| Formula | Case | Theory | Remark | Dissociation energy (T = 0 K) [eV] |
|---|---|---|---|---|
| the gas-phase dissociation Ti(OMe)4(OMe2)⁻ → Ti(OMe)3(OMe2)⁻ (as loosely held pieces) + OCH3 | - | ωB97M-V//ωB97X-D3(BJ) | not checked against measurements | 4.36 |
| the gas-phase dissociation In(NMe2)⁺ → In + NMe2⁺ (rearranged) | - | ωB97M-V//ωB97X-D3(BJ) | not checked against measurements | 1.32 |
| the gas-phase dissociation TiCl3(dmp)⁻ → TiCl2(dmp)⁻ + Cl | dmp: 3-dimethylaminopropyl | ωB97M-V//ωB97X-D3(BJ) | not checked against measurements | 4.79 |
| gas-phase dissociation Hf(NiPr2)(OMe)3⁺ → Hf(OMe)3 + NiPr2⁺ (rearranged) | - | ωB97M-V//ωB97X-D3(BJ) | not checked against measurements | 1.73 |
| gas-phase fragmentation [Cr(CO)4(OH2)]⁺ → [Cr(CO)3(OH2)]⁺ + CO | - | ωB97M-V//ωB97X-D3(BJ) | not checked against measurements; far from the other functionals; the double hybrid and the other functionals disagree; a ground state's spin is unsure | 0.50 |
| gas-phase dissociation MnCp(CO)(SMe2)⁻ (in loosely held pieces) → MnCp(SMe2)⁻ (as loosely held pieces) + CO | - | ωB97M-V//ωB97X-D3(BJ) | not checked against measurements; a ground state's spin is unsure; spin-contaminated | 0.56 |
| gas-phase dissociation MgH(NEt2)⁺ → MgH + NEt2⁺ (rearranged) | - | ωB97M-V//ωB97X-D3(BJ) | not checked against measurements | 1.08 |
| the gas-phase dissociation ScCp2(SiH3)⁺ (rearranged) → ScCp2⁺ + SiH3 | - | ωB97M-V//ωB97X-D3(BJ) | not checked against measurements | 0.60 |